Relaxed structures from a DFT study of Mo on In's site in InAl3As4 (P-43m)

They can include metastable forms and reference structures, such as a clean host or a free molecule. Learned potentials proposed many of the starting structures, and made any amorphous part.

A periodic cell (Al18As24In5Mo, net moment 3 μB), relaxed in HSE06:
48
Lattice="-5.7807 -5.7807 5.7807 -5.7807 5.7807 5.7807 -5.7807 0 -11.5614" pbc="T T T"
As -10.065 -1.505 -7.275
As -7.285 1.502 -7.285
Al -8.669 -2.907 -5.806
In -5.774 -0.002 -5.784
Al -8.654 2.918 -5.789
As -10.099 -4.355 -4.379
As -7.301 -1.505 -4.294
As -10.054 1.53 -4.296
Al -11.568 -2.931 -2.936
Al -5.794 -2.892 -2.907
Al -14.411 0.021 -2.915
Al -8.679 0.008 -2.903
Al -2.891 -0.002 -2.865
Al -11.556 2.944 -2.929
As -7.296 -4.278 -1.517
As -10.057 -1.532 -1.539
As -4.3 -1.507 -1.509
As -15.795 -1.414 -1.492
As -13.035 1.53 -1.536
As -7.282 1.496 -1.501
As -10.042 4.289 -1.514
Al -8.669 -2.89 -0.002
In -11.551 -0.004 -0.035
In -5.783 -0.004 0.024
Al -8.669 2.892 -0.002
As -10.045 -4.278 1.511
As -13.037 -1.503 1.5
As -7.278 -1.529 1.531
As -1.546 -1.414 1.488
As -10.057 1.497 1.496
As -4.306 1.53 1.532
As -7.296 4.294 1.506
Al -11.548 -2.892 2.9
Al -5.773 -2.932 2.93
Al -14.449 -0.003 2.858
Al -8.659 0.008 2.896
Al -2.929 0.021 2.911
Al -5.786 2.946 2.923
As -10.036 -1.508 4.285
As -7.287 1.531 4.291
As -7.244 -4.355 4.375
Al -8.67 -2.906 5.802
In -11.562 -0.002 5.771
In -5.778 0.006 5.776
Al -8.686 2.917 5.786
Mo -5.78 5.702 5.779
As -7.273 -1.501 7.269
As -10.056 1.499 7.281

A periodic cell (Al18As24In5Mo, charge +2, net moment 1 μB), relaxed in DD-RSH-CAM with forces of up to 0.12 eV/Å left:
48
Lattice="-5.7807 -5.7807 5.7807 -5.7807 5.7807 5.7807 -5.7807 0 -11.5614" pbc="T T T"
Al -8.66 0.063 -8.676
As -7.289 1.522 -7.261
Mo -11.56 -5.755 -5.781
Al -8.644 -2.886 -5.848
In -5.773 -0.002 -5.757
Al -8.66 2.902 -5.73
As -10.154 -4.332 -4.394
As -7.301 -1.534 -4.294
As -10.04 1.49 -4.282
Al -11.603 -2.887 -2.885
Al -8.653 -0.018 -2.896
Al -2.889 -0.045 -2.895
Al -11.488 2.903 -2.902
Al -5.771 2.876 -2.883
As -7.302 -4.276 -1.553
As -10.033 -1.545 -1.54
As -4.299 -1.501 -1.513
As -13.034 1.524 -1.545
As -7.284 1.495 -1.511
As -10.047 4.293 -1.497
Al -8.663 -2.918 -0.009
In -11.524 -0.009 -0.041
In -5.797 -0.007 0.015
Al -8.664 2.883 -0.01
As -10.028 -4.277 1.529
As -13.026 -1.498 1.491
As -7.288 -1.542 1.516
As -10.043 1.495 1.489
As -4.297 1.529 1.526
As -7.28 4.297 1.473
Al -5.727 -2.892 2.861
Al -14.44 -0.047 2.871
Al -8.674 -0.019 2.872
Al -11.559 2.876 2.859
Al -5.843 2.906 2.88
As -4.244 -1.498 4.235
As -10.024 -1.537 4.27
As -7.287 1.489 4.26
As -7.173 -4.337 4.379
As -4.4 4.35 4.396
In -11.551 -0.003 5.728
Al -8.669 2.897 5.711
Al -8.681 -2.886 5.828
In -5.768 0.008 5.765
As -10.041 1.514 7.244
As -7.163 4.345 7.156
As -7.3 -1.486 7.301
Al -8.667 0.059 8.656

A periodic cell (Al18As24In5Mo, charge +1, net moment 2 μB), relaxed in DD-RSH-CAM:
48
Lattice="-5.7807 -5.7807 5.7807 -5.7807 5.7807 5.7807 -5.7807 0 -11.5614" pbc="T T T"
Al -8.662 0.042 -8.674
As -7.299 1.528 -7.266
Al -8.672 -2.892 -5.821
In -5.785 -0.001 -5.769
Al -8.683 2.912 -5.748
As -10.13 -4.339 -4.352
As -7.303 -1.528 -4.286
As -10.049 1.497 -4.274
Al -11.595 -2.893 -2.899
Al -8.666 -0.013 -2.892
Al -2.884 -0.023 -2.883
Al -11.522 2.912 -2.909
Al -5.774 2.878 -2.884
As -7.3 -4.283 -1.529
As -10.05 -1.537 -1.528
As -4.29 -1.505 -1.512
As -13.05 1.531 -1.534
As -7.287 1.496 -1.505
As -10.051 4.285 -1.499
Al -8.668 -2.909 -0.003
In -11.548 -0.004 -0.029
In -5.785 -0.003 0.017
Al -8.669 2.885 -0.003
As -1.436 -1.425 1.43
As -10.04 -4.282 1.52
As -13.045 -1.502 1.503
As -7.285 -1.532 1.519
As -10.052 1.496 1.499
As -4.291 1.531 1.529
As -7.286 4.288 1.491
Al -5.747 -2.894 2.892
Al -14.454 -0.025 2.874
Al -8.672 -0.014 2.885
Al -11.566 2.878 2.876
Al -5.819 2.915 2.903
As -7.211 -4.341 4.349
As -10.034 -1.531 4.277
As -4.258 -1.489 4.255
As -7.29 1.497 4.268
Al -8.659 2.908 5.743
Mo -5.785 -5.767 5.786
Al -8.665 -2.892 5.816
In -11.55 -0.001 5.757
In -5.778 0.005 5.776
As -7.301 -1.483 7.299
As -10.043 1.526 7.264
Al -8.678 0.042 8.67
As -10.132 -1.418 10.133

A periodic cell (Al18As24In5Mo, charge -1), relaxed in DD-RSH-CAM:
48
Lattice="-5.7807 -5.7807 5.7807 -5.7807 5.7807 5.7807 -5.7807 0 -11.5614" pbc="T T T"
Al -8.65 -0.01 -8.689
As -7.294 1.522 -7.291
Al -8.697 -2.912 -5.778
In -5.78 0.002 -5.802
Al -8.699 2.918 -5.806
As -10.137 -4.355 -4.369
As -7.29 -1.507 -4.292
As -10.052 1.513 -4.277
Al -11.548 -2.917 -2.929
Al -5.788 -2.888 -2.892
Al -8.673 -0.002 -2.899
Al -2.86 0.023 -2.862
Al -11.582 2.92 -2.925
As -7.296 -4.283 -1.512
As -10.061 -1.514 -1.517
As -4.264 -1.515 -1.518
As -13.065 1.52 -1.521
As -7.282 1.504 -1.508
As -10.046 4.272 -1.521
As -15.908 -1.414 -1.432
Al -8.67 -2.889 -0.002
In -11.575 -0.003 -0.012
In -5.759 -0.001 0.001
Al -8.669 2.899 -0.001
As -1.435 -1.417 1.427
As -10.047 -4.284 1.504
As -13.073 -1.512 1.51
As -7.276 -1.509 1.507
As -10.057 1.503 1.503
As -4.274 1.52 1.517
As -7.29 4.277 1.515
Al -11.554 -2.887 2.885
Al -5.793 -2.916 2.921
Al -14.48 0.022 2.855
Al -8.666 -0.002 2.894
Al -5.759 2.92 2.92
As -10.047 -1.51 4.284
As -4.268 -1.503 4.266
As -7.288 1.512 4.272
As -7.203 -4.357 4.363
Al -8.64 -2.914 5.772
In -11.557 0.003 5.79
In -5.778 0 5.776
Al -8.643 2.914 5.803
Mo -5.78 5.776 5.781
As -7.289 -1.5 7.287
As -10.049 1.519 7.288
Al -8.688 -0.009 8.684

A periodic cell (Al18As24In5Mo, charge -2, net moment 5 μB), relaxed in DD-RSH-CAM:
48
Lattice="-5.7807 -5.7807 5.7807 -5.7807 5.7807 5.7807 -5.7807 0 -11.5614" pbc="T T T"
As -7.315 1.484 -7.321
Al -8.738 -2.929 -5.774
In -5.802 -0.007 -5.823
Al -8.726 2.888 -5.842
As -10.103 -4.296 -4.3
As -7.309 -1.506 -4.304
As -10.089 1.502 -4.296
Al -11.577 -2.925 -2.941
Al -5.816 -2.886 -2.896
Al -8.708 -0.008 -2.917
Al -2.884 0.023 -2.882
Al -11.633 2.887 -2.928
Al -5.806 2.895 -2.92
As -7.319 -4.284 -1.509
As -10.098 -1.506 -1.519
As -4.275 -1.527 -1.529
As -13.11 1.484 -1.509
As -7.312 1.5 -1.531
As -10.08 4.25 -1.54
Al -8.699 -2.877 -0.014
In -11.609 -0.014 -0.005
In -5.786 -0.013 -0.036
Mo -0.026 0.006 -0.022
Al -8.7 2.887 -0.016
As -10.084 -4.285 1.476
As -13.121 -1.524 1.492
As -7.295 -1.5 1.483
As -10.09 1.5 1.497
As -4.289 1.484 1.475
As -7.318 4.252 1.503
Al -2.884 -0.051 2.831
Al -14.514 0.023 2.847
Al -5.823 -2.928 2.904
Al -8.692 -0.007 2.88
Al -5.769 2.885 2.892
As -7.297 -4.294 4.266
As -10.09 -1.507 4.268
As -4.294 -1.518 4.25
As -7.313 1.501 4.262
As -4.335 4.269 4.282
Al -8.663 -2.927 5.74
In -11.595 -0.006 5.785
In -5.807 -0.033 5.761
Al -8.671 2.89 5.809
As -7.279 4.277 7.241
As -7.323 -1.512 7.273
As -10.083 1.483 7.285
Al -8.736 -0.05 8.696

A periodic cell (Al18As24In5Mo, charge +3), relaxed in DD-RSH-CAM:
48
Lattice="-5.7807 -5.7807 5.7807 -5.7807 5.7807 5.7807 -5.7807 0 -11.5614" pbc="T T T"
As -7.157 -1.372 -10.179
Al -8.69 0.096 -8.643
As -7.298 1.533 -7.243
Al -8.634 -2.866 -5.853
Mo -11.562 -5.749 -5.776
In -5.792 -0.008 -5.74
Al -8.657 2.895 -5.694
As -10.169 -4.365 -4.38
As -7.304 -1.543 -4.27
As -10.048 1.483 -4.274
Al -11.63 -2.864 -2.859
Al -2.921 -0.059 -2.909
Al -8.657 -0.024 -2.884
Al -11.463 2.889 -2.876
Al -5.787 2.865 -2.879
As -7.294 -4.279 -1.539
As -10.027 -1.555 -1.532
As -4.311 -1.492 -1.5
As -13.036 1.533 -1.537
As -7.296 1.491 -1.502
As -10.054 4.305 -1.485
Al -8.67 -2.937 -0.001
In -11.515 -0.009 -0.042
In -5.819 -0.011 0.028
Al -8.668 2.876 -0.002
As -10.047 -4.279 1.533
As -7.309 -1.552 1.524
As -13.024 -1.486 1.492
As -10.043 1.491 1.495
As -4.31 1.533 1.53
As -7.284 4.31 1.476
Al -5.712 -2.866 2.853
Al -14.418 -0.059 2.9
Al -8.682 -0.025 2.877
Al -11.557 2.864 2.869
Al -5.877 2.892 2.868
As -4.251 -1.492 4.249
As -10.033 -1.547 4.262
As -7.29 1.482 4.266
As -7.173 -4.372 4.384
In -11.542 -0.008 5.728
Al -8.682 2.889 5.689
In -5.775 0.009 5.772
Al -8.704 -2.865 5.85
As -10.043 1.529 7.245
As -7.303 -1.481 7.302
Al -8.648 0.093 8.635
As -10.194 -1.367 10.178

A periodic cell (Al18As24In5Mo, charge -3), relaxed in DD-RSH-CAM:
48
Lattice="-5.7807 -5.7807 5.7807 -5.7807 5.7807 5.7807 -5.7807 0 -11.5614" pbc="T T T"
As -10.04 -1.496 -7.297
As -7.274 1.52 -7.308
Al -8.723 -2.94 -5.779
In -5.759 0.012 -5.795
Al -8.68 2.922 -5.834
Mo -11.565 5.682 -5.773
As -10.142 -4.408 -4.418
As -7.306 -1.489 -4.316
As -10.038 1.533 -4.284
Al -11.534 -2.958 -2.992
Al -5.792 -2.834 -2.903
Al -14.45 0.023 -2.876
Al -8.663 0.015 -2.898
Al -2.866 0.046 -2.851
Al -11.589 2.929 -2.942
As -7.291 -4.246 -1.519
As -10.072 -1.513 -1.549
As -4.268 -1.502 -1.504
As -15.85 -1.384 -1.46
As -13.05 1.53 -1.517
As -7.271 1.541 -1.522
As -10.042 4.288 -1.546
Al -8.653 -2.814 -0.012
In -11.544 0.004 -0.022
In -5.776 0.008 -0.001
Al -8.664 2.937 -0.01
As -10.027 -4.241 1.491
As -13.053 -1.501 1.489
As -7.239 -1.511 1.53
As -1.491 -1.405 1.455
As -10.052 1.536 1.501
As -4.283 1.537 1.506
As -7.29 4.295 1.523
Al -14.458 0.04 2.832
Al -11.53 -2.837 2.88
Al -8.657 0.012 2.876
Al -2.876 0.031 2.857
Al -5.743 2.941 2.932
Al -5.785 -2.963 2.977
As -10.015 -1.495 4.29
As -7.294 1.533 4.272
As -7.178 -4.412 4.401
Al -8.6 -2.941 5.759
In -11.56 0.004 5.769
In -5.77 0.015 5.767
Al -8.654 2.915 5.816
As -7.277 -1.493 7.274
As -10.056 1.511 7.293

A periodic cell (Al18As24In5Mo, charge -3, net moment 4 μB), relaxed in DD-RSH-CAM:
48
Lattice="-5.7807 -5.7807 5.7807 -5.7807 5.7807 5.7807 -5.7807 0 -11.5614" pbc="T T T"
As -10.047 -1.492 -7.291
As -7.268 1.507 -7.302
Al -8.707 -2.921 -5.775
In -5.75 0.002 -5.809
Al -8.693 2.908 -5.841
Mo -11.559 5.728 -5.781
As -10.065 -4.3 -4.307
As -7.284 -1.484 -4.31
As -10.042 1.526 -4.281
Al -11.537 -2.924 -2.954
Al -5.785 -2.835 -2.89
Al -14.454 0.004 -2.883
Al -8.657 0.009 -2.897
Al -2.867 0.044 -2.878
Al -11.596 2.911 -2.933
As -7.276 -4.249 -1.496
As -15.815 -1.473 -1.525
As -10.07 -1.489 -1.527
As -4.238 -1.506 -1.512
As -13.053 1.506 -1.499
As -7.271 1.541 -1.526
As -10.039 4.276 -1.548
Al -8.658 -2.818 -0.009
In -11.555 -0.004 0.008
In -5.766 -0.003 -0.032
Al -8.664 2.933 -0.01
As -10.043 -4.248 1.477
As -13.084 -1.502 1.493
As -7.248 -1.486 1.509
As -1.513 -1.481 1.51
As -10.052 1.538 1.506
As -4.276 1.51 1.483
As -7.289 4.278 1.526
Al -5.787 -2.924 2.938
Al -11.541 -2.835 2.867
Al -14.456 0.046 2.859
Al -8.664 0.006 2.879
Al -2.872 0.006 2.863
Al -5.732 2.917 2.917
As -7.259 -4.301 4.291
As -10.038 -1.49 4.287
As -7.289 1.528 4.266
Al -8.616 -2.919 5.757
In -11.57 -0.006 5.785
In -5.77 0.02 5.766
Al -8.638 2.907 5.826
As -7.271 -1.488 7.27
As -10.065 1.504 7.286

A periodic cell (Al18As24In5Mo, charge -1, net moment 2 μB), relaxed in DD-RSH-CAM:
48
Lattice="-5.7807 -5.7807 5.7807 -5.7807 5.7807 5.7807 -5.7807 0 -11.5614" pbc="T T T"
As -7.285 1.515 -7.296
Al -8.691 -2.92 -5.787
In -5.772 0.008 -5.796
Al -8.679 2.921 -5.813
Mo -11.554 5.704 -5.777
As -10.108 -4.367 -4.378
As -7.296 -1.501 -4.3
As -10.056 1.53 -4.285
Al -11.543 -2.938 -2.948
Al -5.794 -2.878 -2.899
Al -14.432 0.009 -2.905
Al -8.673 0.012 -2.907
Al -2.875 0.014 -2.855
Al -11.587 2.936 -2.927
As -7.298 -4.275 -1.519
As -10.056 -1.519 -1.536
As -4.282 -1.511 -1.506
As -15.828 -1.408 -1.493
As -13.049 1.519 -1.523
As -7.28 1.509 -1.506
As -10.047 4.279 -1.524
Al -8.667 -2.877 -0.004
In -11.558 -0.006 -0.022
In -5.775 0 0.017
Al -8.671 2.901 -0.003
As -10.041 -4.273 1.508
As -13.058 -1.511 1.502
As -7.277 -1.517 1.527
As -1.511 -1.413 1.48
As -10.058 1.508 1.502
As -4.288 1.527 1.525
As -7.298 4.281 1.516
Al -11.547 -2.881 2.891
Al -5.794 -2.939 2.941
Al -14.469 0.012 2.851
Al -8.663 0.01 2.899
Al -2.903 0.004 2.893
Al -5.766 2.934 2.926
As -10.039 -1.507 4.289
As -4.279 -1.507 4.275
As -7.294 1.531 4.29
As -7.217 -4.376 4.369
Al -8.643 -2.927 5.774
In -11.568 0.001 5.782
In -5.779 -0.001 5.776
Al -8.671 2.922 5.819
As -7.278 -1.508 7.276
As -10.064 1.504 7.289

A periodic cell (Al18As24In5Mo, charge -1, net moment 4 μB), relaxed in DD-RSH-CAM:
48
Lattice="-5.7807 -5.7807 5.7807 -5.7807 5.7807 5.7807 -5.7807 0 -11.5614" pbc="T T T"
As -7.316 1.522 -7.287
Al -8.697 -2.95 -5.771
In -5.804 0.001 -5.811
Al -8.692 2.955 -5.81
Mo -11.558 5.758 -5.78
As -10.044 -4.372 -4.27
As -7.303 -1.514 -4.298
As -10.062 1.545 -4.29
Al -11.541 -2.948 -2.925
Al -5.796 -2.883 -2.888
Al -14.41 -0.006 -2.927
Al -8.678 0.015 -2.916
Al -2.912 0.009 -2.918
Al -11.584 2.949 -2.919
As -7.265 -4.273 -1.473
As -10.056 -1.51 -1.534
As -4.28 -1.501 -1.519
As -13.044 1.51 -1.525
As -7.282 1.506 -1.517
As -10.045 4.274 -1.505
Al -8.669 -2.871 -0.001
In -11.554 -0.003 -0.014
In -5.78 -0.003 0.007
Al -8.671 2.886 -0.003
As -10.076 -4.274 1.469
As -13.059 -1.497 1.512
As -7.277 -1.51 1.528
As -1.523 -1.404 1.518
As -10.058 1.508 1.513
As -4.294 1.513 1.522
As -7.296 4.276 1.497
Al -5.796 -2.953 2.919
Al -11.548 -2.883 2.882
Al -14.428 0.011 2.913
Al -8.66 0.013 2.907
Al -2.93 -0.007 2.921
Al -5.761 2.95 2.911
As -7.289 -4.382 4.267
As -10.032 -1.519 4.288
As -4.299 -1.536 4.297
As -7.281 1.544 4.284
Al -8.639 -2.953 5.765
In -11.535 -0.005 5.797
In -5.78 0.007 5.776
Al -8.65 2.951 5.805
As -7.259 -1.534 7.259
As -10.027 1.516 7.277
As -10.042 -1.402 10.033

A periodic cell (Al18As24In5Mo, charge -2, net moment 3 μB), relaxed in DD-RSH-CAM:
48
Lattice="-5.7807 -5.7807 5.7807 -5.7807 5.7807 5.7807 -5.7807 0 -11.5614" pbc="T T T"
As -7.337 1.512 -7.353
As -10.004 -1.487 -7.3
Al -8.704 -2.917 -5.781
In -5.847 0.004 -5.838
Al -8.717 2.896 -5.821
As -10.057 -4.393 -4.354
As -7.301 -1.509 -4.284
As -10.105 1.501 -4.32
Al -11.55 -2.966 -2.976
Al -11.625 2.949 -2.989
Al -5.829 -2.905 -2.88
Al -8.711 0.004 -2.925
Al -3.04 -0.044 -2.926
Al -5.805 2.888 -2.909
As -10.09 -1.529 -1.559
As -13.095 1.528 -1.572
As -7.359 -4.261 -1.49
As -4.367 -1.52 -1.476
As -7.328 1.51 -1.53
As -10.097 4.262 -1.535
As -15.894 -1.43 -1.443
In -11.596 0.008 -0.068
Al -8.674 -2.797 0.043
Al -8.715 2.887 -0.016
In -5.936 -0.05 0.06
As -1.392 -1.346 1.325
As -10.124 -4.273 1.435
As -13.084 -1.51 1.473
As -10.107 1.5 1.486
As -4.362 1.503 1.504
As -7.339 4.272 1.51
As -7.239 -1.63 1.628
Al -8.674 -0.049 2.801
Al -2.881 -0.025 2.78
Al -14.471 -0.013 2.882
Al -5.811 2.911 2.938
Al -5.252 -3.624 3.594
As -7.577 -4.226 4.144
As -10.126 -1.463 4.264
As -7.354 1.502 4.253
Mo -5.803 -5.482 5.489
In -5.82 -0.031 5.716
Al -8.78 -2.899 5.771
In -11.617 0.033 5.799
Al -8.652 2.954 5.795
As -7.292 -1.564 7.24
As -10.005 1.475 7.248
Al -8.686 -0.055 8.648

A periodic cell (Al18As24In5Mo, net moment 1 μB), relaxed in DD-RSH-CAM:
48
Lattice="-5.7807 -5.7807 5.7807 -5.7807 5.7807 5.7807 -5.7807 0 -11.5614" pbc="T T T"
Al -8.649 0.016 -8.686
As -7.285 1.517 -7.281
Al -8.68 -2.897 -5.795
In -5.771 0.004 -5.782
Al -8.685 2.907 -5.784
As -10.131 -4.344 -4.371
As -7.292 -1.509 -4.29
As -10.047 1.503 -4.276
Al -11.568 -2.908 -2.918
Al -5.787 -2.892 -2.902
Al -8.668 -0.006 -2.894
Al -2.869 -0.005 -2.866
Al -11.552 2.912 -2.917
As -7.303 -4.28 -1.527
As -10.056 -1.524 -1.524
As -4.277 -1.514 -1.51
As -13.06 1.525 -1.527
As -7.281 1.5 -1.503
As -10.049 4.278 -1.514
As -15.909 -1.425 -1.422
Al -8.669 -2.897 -0.003
In -11.563 -0.003 -0.023
In -5.771 -0.003 0.013
Mo -0.012 0.007 -0.002
Al -8.668 2.894 -0.003
As -1.435 -1.432 1.427
As -10.036 -4.279 1.52
As -13.06 -1.509 1.502
As -7.281 -1.521 1.514
As -10.056 1.502 1.497
As -4.281 1.526 1.525
As -7.287 4.281 1.506
Al -11.555 -2.892 2.893
Al -5.77 -2.904 2.908
Al -14.471 -0.004 2.857
Al -8.671 -0.005 2.886
Al -5.787 2.917 2.916
As -10.044 -1.514 4.28
As -4.258 -1.493 4.258
As -7.292 1.503 4.27
As -7.216 -4.335 4.357
Al -8.659 -2.896 5.794
In -11.563 0.002 5.769
In -5.778 0.002 5.776
Al -8.654 2.904 5.779
As -7.298 -1.489 7.299
As -10.054 1.515 7.276
Al -8.69 0.016 8.683

A periodic cell (Al18As24In5Mo, net moment 3 μB), relaxed in DD-RSH-CAM:
48
Lattice="-5.7807 -5.7807 5.7807 -5.7807 5.7807 5.7807 -5.7807 0 -11.5614" pbc="T T T"
As -10.064 -1.507 -7.276
As -7.286 1.503 -7.285
Al -8.671 -2.908 -5.805
In -5.772 -0.002 -5.783
Al -8.654 2.919 -5.791
As -10.103 -4.357 -4.382
As -7.304 -1.507 -4.293
As -10.053 1.534 -4.295
Al -11.567 -2.932 -2.937
Al -5.794 -2.892 -2.908
Al -14.408 0.023 -2.921
Al -8.68 0.009 -2.904
Al -2.888 -0.001 -2.863
Al -11.557 2.945 -2.928
As -7.297 -4.277 -1.52
As -10.055 -1.534 -1.542
As -4.298 -1.509 -1.511
As -15.788 -1.414 -1.5
As -13.038 1.532 -1.538
As -7.283 1.497 -1.503
As -10.04 4.288 -1.517
Al -8.669 -2.89 -0.003
In -11.552 -0.005 -0.036
In -5.783 -0.006 0.026
Al -8.669 2.892 -0.003
As -10.041 -4.276 1.515
As -13.04 -1.504 1.502
As -7.281 -1.533 1.535
As -1.552 -1.414 1.496
As -10.055 1.498 1.497
As -4.305 1.533 1.535
As -7.298 4.292 1.507
Al -11.549 -2.891 2.899
Al -5.773 -2.933 2.931
Al -14.451 -0.001 2.856
Al -8.659 0.009 2.897
Al -2.933 0.023 2.915
Al -5.785 2.948 2.923
As -10.033 -1.512 4.282
As -7.288 1.535 4.29
As -7.241 -4.354 4.377
Al -8.669 -2.907 5.803
In -11.561 -0.004 5.771
In -5.778 0.007 5.776
Al -8.686 2.919 5.787
Mo -5.781 5.691 5.777
As -7.273 -1.503 7.27
As -10.054 1.502 7.281
